gaseous Al(NH2), name: amidoaluminium by binary-encounter-Bethe (BEB) theory on Hartree-Fock orbitals with an ωB97M-V threshold (remark: not checked against measurements) -> total electron-impact ionization cross section at 70 eV 6.19 Å², total electron-impact ionization cross section at 100 eV 5.73 Å², total electron-impact ionization cross section at 200 eV 4.27 Å², total electron-impact ionization cross section at 500 eV 2.40 Å², total electron-impact ionization cross section at 1000 eV 1.43 Å²
gaseous APTES, name: (3-aminopropyl)triethoxysilane by binary-encounter-Bethe (BEB) theory on Hartree-Fock orbitals with an ωB97M-V threshold (remark: not checked against measurements) -> total electron-impact ionization cross section at 70 eV 32.1 Å², total electron-impact ionization cross section at 100 eV 31.9 Å², total electron-impact ionization cross section at 200 eV 26.0 Å², total electron-impact ionization cross section at 500 eV 15.5 Å², total electron-impact ionization cross section at 1000 eV 9.46 Å²
gaseous ZnMe2(thf), name: dimethyl(tetrahydrofuran)zinc by binary-encounter-Bethe (BEB) theory on Hartree-Fock orbitals with an ωB97M-V threshold (remark: not checked against measurements) -> total electron-impact ionization cross section at 70 eV 19.9 Å², total electron-impact ionization cross section at 100 eV 19.7 Å², total electron-impact ionization cross section at 200 eV 16.1 Å², total electron-impact ionization cross section at 500 eV 9.85 Å², total electron-impact ionization cross section at 1000 eV 6.12 Å²
gaseous Mo(CO)4(PF3), name: tetracarbonyl(trifluorophosphine)molybdenum by binary-encounter-Bethe (BEB) theory on Hartree-Fock orbitals with an ωB97M-V threshold (remark: not checked against measurements; Hartree-Fock's electronic state may differ from DFT's) -> total electron-impact ionization cross section at 70 eV 19.2 Å², total electron-impact ionization cross section at 100 eV 19.9 Å², total electron-impact ionization cross section at 200 eV 17.3 Å², total electron-impact ionization cross section at 500 eV 10.9 Å², total electron-impact ionization cross section at 1000 eV 6.84 Å²
gaseous Si2H3, name: disilenyl radical by binary-encounter-Bethe (BEB) theory on Hartree-Fock orbitals with an ωB97M-V threshold (remark: not checked against measurements) -> total electron-impact ionization cross section at 70 eV 8.73 Å², total electron-impact ionization cross section at 100 eV 7.86 Å², total electron-impact ionization cross section at 200 eV 5.59 Å², total electron-impact ionization cross section at 500 eV 3.01 Å², total electron-impact ionization cross section at 1000 eV 1.76 Å²
gaseous RuH2(PF3)2, name: dihydridobis(trifluorophosphine)ruthenium by binary-encounter-Bethe (BEB) theory on Hartree-Fock orbitals with an ωB97M-V threshold (remark: not checked against measurements; Hartree-Fock's electronic state may differ from DFT's) -> total electron-impact ionization cross section at 70 eV 15.2 Å², total electron-impact ionization cross section at 100 eV 15.9 Å², total electron-impact ionization cross section at 200 eV 14.1 Å², total electron-impact ionization cross section at 500 eV 9.06 Å², total electron-impact ionization cross section at 1000 eV 5.71 Å²
gaseous AsBr, name: arsenic monobromide by binary-encounter-Bethe (BEB) theory on Hartree-Fock orbitals with an ωB97M-V threshold (remark: not checked against measurements) -> total electron-impact ionization cross section at 70 eV 8.14 Å², total electron-impact ionization cross section at 100 eV 7.46 Å², total electron-impact ionization cross section at 200 eV 5.43 Å², total electron-impact ionization cross section at 500 eV 2.98 Å², total electron-impact ionization cross section at 1000 eV 1.76 Å²
gaseous SeOCl, name: chlorooxoselenium by binary-encounter-Bethe (BEB) theory on Hartree-Fock orbitals with an ωB97M-V threshold (remark: not checked against measurements) -> total electron-impact ionization cross section at 70 eV 7.63 Å², total electron-impact ionization cross section at 100 eV 7.46 Å², total electron-impact ionization cross section at 200 eV 5.94 Å², total electron-impact ionization cross section at 500 eV 3.49 Å², total electron-impact ionization cross section at 1000 eV 2.11 Å²
gaseous S(NH2)2, name: diamidosulfur by binary-encounter-Bethe (BEB) theory on Hartree-Fock orbitals with an ωB97M-V threshold (remark: not checked against measurements) -> total electron-impact ionization cross section at 70 eV 8.61 Å², total electron-impact ionization cross section at 100 eV 8.36 Å², total electron-impact ionization cross section at 200 eV 6.61 Å², total electron-impact ionization cross section at 500 eV 3.87 Å², total electron-impact ionization cross section at 1000 eV 2.34 Å²
gaseous SnHEt, name: ethylhydridotin by binary-encounter-Bethe (BEB) theory on Hartree-Fock orbitals with an ωB97M-V threshold (remark: not checked against measurements) -> total electron-impact ionization cross section at 70 eV 10.7 Å², total electron-impact ionization cross section at 100 eV 9.95 Å², total electron-impact ionization cross section at 200 eV 7.43 Å², total electron-impact ionization cross section at 500 eV 4.16 Å², total electron-impact ionization cross section at 1000 eV 2.48 Å²
gaseous TeCl(SH), name: chloro(sulfanyl)tellurium by binary-encounter-Bethe (BEB) theory on Hartree-Fock orbitals with an ωB97M-V threshold (remark: not checked against measurements) -> total electron-impact ionization cross section at 70 eV 11.9 Å², total electron-impact ionization cross section at 100 eV 11.1 Å², total electron-impact ionization cross section at 200 eV 8.21 Å², total electron-impact ionization cross section at 500 eV 4.56 Å², total electron-impact ionization cross section at 1000 eV 2.70 Å²
gaseous Ir(OMe)3, name: trimethoxoiridium by binary-encounter-Bethe (BEB) theory on Hartree-Fock orbitals with an ωB97M-V threshold (remark: not checked against measurements; Hartree-Fock's electronic state may differ from DFT's) -> total electron-impact ionization cross section at 70 eV 17.9 Å², total electron-impact ionization cross section at 100 eV 17.9 Å², total electron-impact ionization cross section at 200 eV 14.9 Å², total electron-impact ionization cross section at 500 eV 9.12 Å², total electron-impact ionization cross section at 1000 eV 5.61 Å²
gaseous La(SH)3, name: tris(sulfanyl)lanthanum by binary-encounter-Bethe (BEB) theory on Hartree-Fock orbitals with an ωB97M-V threshold (remark: not checked against measurements; Hartree-Fock's electronic state may differ from DFT's) -> total electron-impact ionization cross section at 70 eV 17.3 Å², total electron-impact ionization cross section at 100 eV 16.1 Å², total electron-impact ionization cross section at 200 eV 12.0 Å², total electron-impact ionization cross section at 500 eV 6.72 Å², total electron-impact ionization cross section at 1000 eV 3.99 Å²
gaseous RuOF, name: fluorooxoruthenium by binary-encounter-Bethe (BEB) theory on Hartree-Fock orbitals with an ωB97M-V threshold (remark: not checked against measurements; Hartree-Fock's electronic state may differ from DFT's; a ground state's spin is unsure) -> total electron-impact ionization cross section at 70 eV 6.60 Å², total electron-impact ionization cross section at 100 eV 6.87 Å², total electron-impact ionization cross section at 200 eV 6.08 Å², total electron-impact ionization cross section at 500 eV 3.92 Å², total electron-impact ionization cross section at 1000 eV 2.47 Å²
gaseous SiH3(SiMe3), name: (trimethylsilyl)silane by binary-encounter-Bethe (BEB) theory on Hartree-Fock orbitals with an ωB97M-V threshold (remark: not checked against measurements) -> total electron-impact ionization cross section at 70 eV 16.4 Å², total electron-impact ionization cross section at 100 eV 15.6 Å², total electron-impact ionization cross section at 200 eV 11.9 Å², total electron-impact ionization cross section at 500 eV 6.75 Å², total electron-impact ionization cross section at 1000 eV 4.04 Å²
gaseous PBr3, name: phosphorus tribromide by binary-encounter-Bethe (BEB) theory on Hartree-Fock orbitals with an ωB97M-V threshold (remark: not checked against measurements) -> total electron-impact ionization cross section at 70 eV 14.6 Å², total electron-impact ionization cross section at 100 eV 13.6 Å², total electron-impact ionization cross section at 200 eV 10.2 Å², total electron-impact ionization cross section at 500 eV 5.69 Å², total electron-impact ionization cross section at 1000 eV 3.38 Å²
gaseous ZrCl3(acac), name: (acetylacetonato)trichlorozirconium by binary-encounter-Bethe (BEB) theory on Hartree-Fock orbitals with an ωB97M-V threshold (remark: not checked against measurements; Hartree-Fock's electronic state may differ from DFT's) -> total electron-impact ionization cross section at 70 eV 25.3 Å², total electron-impact ionization cross section at 100 eV 25.0 Å², total electron-impact ionization cross section at 200 eV 20.1 Å², total electron-impact ionization cross section at 500 eV 12.0 Å², total electron-impact ionization cross section at 1000 eV 7.28 Å²
gaseous SeOBr, name: bromooxoselenium by binary-encounter-Bethe (BEB) theory on Hartree-Fock orbitals with an ωB97M-V threshold (remark: not checked against measurements) -> total electron-impact ionization cross section at 70 eV 8.47 Å², total electron-impact ionization cross section at 100 eV 8.15 Å², total electron-impact ionization cross section at 200 eV 6.37 Å², total electron-impact ionization cross section at 500 eV 3.69 Å², total electron-impact ionization cross section at 1000 eV 2.22 Å²
gaseous Mo(OH)3, name: trihydroxomolybdenum by binary-encounter-Bethe (BEB) theory on Hartree-Fock orbitals with an ωB97M-V threshold (remark: not checked against measurements; Hartree-Fock's electronic state may differ from DFT's) -> total electron-impact ionization cross section at 70 eV 9.57 Å², total electron-impact ionization cross section at 100 eV 9.76 Å², total electron-impact ionization cross section at 200 eV 8.35 Å², total electron-impact ionization cross section at 500 eV 5.20 Å², total electron-impact ionization cross section at 1000 eV 3.23 Å²
gaseous Co(SiCl3)(CO), name: carbonyl(trichlorosilyl)cobalt by binary-encounter-Bethe (BEB) theory on Hartree-Fock orbitals with an ωB97M-V threshold (remark: not checked against measurements; its ionization threshold is unsure; Hartree-Fock's electronic state may differ from DFT's) -> total electron-impact ionization cross section at 70 eV 17.4 Å², total electron-impact ionization cross section at 100 eV 17.1 Å², total electron-impact ionization cross section at 200 eV 14.0 Å², total electron-impact ionization cross section at 500 eV 8.49 Å², total electron-impact ionization cross section at 1000 eV 5.25 Å²
gaseous SnMe3(vinyl), name: trimethyl(vinyl)tin by binary-encounter-Bethe (BEB) theory on Hartree-Fock orbitals with an ωB97M-V threshold (remark: not checked against measurements) -> total electron-impact ionization cross section at 70 eV 17.7 Å², total electron-impact ionization cross section at 100 eV 16.9 Å², total electron-impact ionization cross section at 200 eV 13.1 Å², total electron-impact ionization cross section at 500 eV 7.50 Å², total electron-impact ionization cross section at 1000 eV 4.50 Å²
gaseous AlMe2(OSiMe3), name: dimethyl(trimethylsiloxo)aluminium by binary-encounter-Bethe (BEB) theory on Hartree-Fock orbitals with an ωB97M-V threshold (remark: not checked against measurements) -> total electron-impact ionization cross section at 70 eV 21.7 Å², total electron-impact ionization cross section at 100 eV 21.0 Å², total electron-impact ionization cross section at 200 eV 16.5 Å², total electron-impact ionization cross section at 500 eV 9.59 Å², total electron-impact ionization cross section at 1000 eV 5.79 Å²
gaseous Ru(C4H6)(CO)2, name: (butadiene)dicarbonylruthenium by binary-encounter-Bethe (BEB) theory on Hartree-Fock orbitals with an ωB97M-V threshold (remark: not checked against measurements; Hartree-Fock's electronic state may differ from DFT's) -> total electron-impact ionization cross section at 70 eV 19.4 Å², total electron-impact ionization cross section at 100 eV 19.4 Å², total electron-impact ionization cross section at 200 eV 15.9 Å², total electron-impact ionization cross section at 500 eV 9.64 Å², total electron-impact ionization cross section at 1000 eV 5.92 Å²
gaseous PH2(NHMe), name: (methylamino)phosphine by binary-encounter-Bethe (BEB) theory on Hartree-Fock orbitals with an ωB97M-V threshold (remark: not checked against measurements) -> total electron-impact ionization cross section at 70 eV 9.41 Å², total electron-impact ionization cross section at 100 eV 9.03 Å², total electron-impact ionization cross section at 200 eV 7.00 Å², total electron-impact ionization cross section at 500 eV 4.03 Å², total electron-impact ionization cross section at 1000 eV 2.43 Å²